## InSc2N3 in #38, Sn_In (site 1 of 2), 1/4 substitution
MACE-MPA-0 (machine-learned potential) results
substitution energy: 0.23 eV

## W4Ni3 in #42, Mn_W (site 4 of 4), dopant: Mn, 12.5%
vdW-DF-cx results
density of states within about 0.4 eV of the Fermi level: 0.898 states/eV per atom
spin polarisation near the Fermi level: 3.77 %
net spin moment of the cell: 1.741 μB
largest spin moment on one atom: 1.922 μB

## Al5BN4P2 in #156, As_P (3-fold site), 1/8 substitution
DFT (LDA) results
lattice constant a: 3.176 Å
lattice constant c: 16.27 Å
mean distance from the doped site to its 3 nearest neighbours: 2.062 Å
change in volume per atom: 0.883 %

## B2 AlIr in Pm-3m
DFT-PBE results
remark: doubtful
density of states within about 0.4 eV of the Fermi level: 0.268 states/eV per atom

## Pb2SnTiO6 in #160
DFT-PBEsol results
lattice constant a: 5.669 Å
lattice constant c: 13.99 Å

## SnSi2CGe2 in P3m1
PBE0 results
calculated widest gap near the Fermi level: 0.839 eV
calculated gap between filled and empty levels: 0.839 eV

## AuCuSb2, (10-10)-oriented film, about 11 Å thick, with silver in place of the outermost antimony
DFT-PBE results
work function: 4.48 eV

## TaMoSe2Te2 in #156, Bi_Te (next to 3 Mo), biaxial ε∥ = +1.2% on (0001), 12.5% Bi
DFT-PBE results
remark: doubtful
density of states within about 0.4 eV of the Fermi level: 0.562 states/eV per atom

## Sr2PdO3 in Immm, (001) surface, 6.4 Å film
DFT (r2SCAN) results
electron affinity: 2.38 eV

## NiAs-type PtSn
DFT-PBE results
lattice constant a: 4.189 Å
lattice constant c: 5.511 Å
measured: a = 4.111, c = 5.439 Å (NiAs type (B8), X-ray diffraction)

## NiClI in R3m, sheet, 3 layers
r²SCAN+rVV10 results
calculated band gap: 0.00 eV

## hcp scandium in #194, (10-11) facet, 5.0 Å thick film
DFT (LDA) results
remark: doubtful: the average over energy may be far from the value at the Fermi level itself, and can even change the other way
density of states within about 0.2 eV of the Fermi level: 2.416 states/eV per atom

## Si6CGe5 in #156, vanadium incorporated on the Si sublattice (site 6 of 6), 1/18 substitution
optB88-vdW results
density of states within about 0.4 eV of the Fermi level: 0.151 states/eV per atom
spin polarisation near the Fermi level: 37.18 %
net spin moment of the cell: 1.173 μB
largest spin moment on one atom: 1.173 μB

## In3PAs2 in #119
DFT (r2SCAN) results
formation energy: -0.38 eV/atom

## ZrTi2N3 in #12, (100) facet, 6.5 Å thick film
DFT (r2SCAN) results
mean distance to the nearest neighbour: 2.097 Å
distance between the film's outermost nuclei: 4.452 Å
shortest distance between two atoms: 1.979 Å

## zinc-blende BeS in F-43m
DFT-PBE results
calculated band gap: 3.15 eV
measured: band gap 5.5 eV

## TiGe2SiO8 in #59
DFT (r2SCAN) results
hole mass (harmonic mean over directions): 1.467 m_e

## ScNbC2 in R-3m, (11-20) surface, 6.4 Å film
DFT-PBE results
calculated band gap: 0.00 eV

## ordered W0.5Mo0.5Se2 in #187, vanadium incorporated on the Mo sublattice, biaxial ε∥ = -1.6% on (0001), doping level 1/4
PET-OMat-S (machine-learned potential) results
remark: doubtful: it includes the strain energy of another functional's geometry
substitution energy: -0.12 eV

## Ti2CN in #166
DFT (r2SCAN) results
density of states within about 0.4 eV of the Fermi level: 0.320 states/eV per atom

## Si5C3 in P-43m, In substituting for Si (next to 4 Si), 1 in 20
DFT-PBE results
remark: doubtful: it includes the strain energy of another functional's geometry
substitution energy: 4.19 eV

## In6N2As3Sb in P3m1, neutral N vacancy (site 2 of 2), 36-atom cell, from the pure elements
MACE-MPA-0 (machine-learned potential) results
formation energy: -0.75 eV

## Ag2Cu3Al5 in C2/m, (010) surface, 8.3 Å film
PBE+D3(BJ) results
remark: doubtful: it includes the strain energy of another functional's geometry
surface energy: 1.63 J/m2

## WSiC2 in #186
PET-OMAD-S (machine-learned potential) results
formation energy: 0.29 eV/atom

## CuRh2Se4 in Fd-3m, As substituting for Se, 3.12% As
DFT-PBE results
density of states within about 0.4 eV of the Fermi level: 0.381 states/eV per atom

## TaW2N3 in #187, (11-20) facet, 4.4 Å thick film
PET-OMat-S (machine-learned potential) results
surface energy: 2.06 J/m2

## monoclinic HfO2 in P21/c, (001) surface, 7.8 Å film
DFT-PBEsol results
calculated band gap: 4.22 eV
measured: bulk HfO2 (monoclinic, P21/c): band gap 5.8 eV

## rock-salt calcium monoselenide in #225, P_Se, 1/16 substitution
LAK results
net spin moment of the cell: 0.998 μB
largest spin moment on one atom: 0.264 μB

## H4MnO2Cl2 in C2/m
TPSS results
remark: doubtful: it includes the strain energy of another functional's geometry
formation energy: -1.00 eV/atom
measured: formation enthalpy -261 kcal/mol, or -1.258 eV/atom (298 K)

## InAlO3 in #194, F_i^×, 30 atoms/cell
DFT-PBE results
calculated widest gap near the Fermi level: 2.292 eV
calculated gap between filled and empty levels: 0.000 eV

## zirconium cobalt trihydride in #63, (100) facet, 5.3 Å thick film
DFT-PBE results
calculated band gap: 0.00 eV

## chromium(III) vanadate-III, (110) facet, 4.6 Å thick film
DFT-PBEsol results
mean distance to the nearest neighbour: 1.806 Å
distance between the film's outermost nuclei: 2.070 Å
shortest distance between two atoms: 1.739 Å